Simulation summary

Task: estimate the r2SCAN result for LaNiGe in P4/nmm.
Answer: volume 20.9 Å³/atom

Task: estimate the r2SCAN result for RhCu₈ in I4/mmm.
Answer: volume 11.8 Å³/atom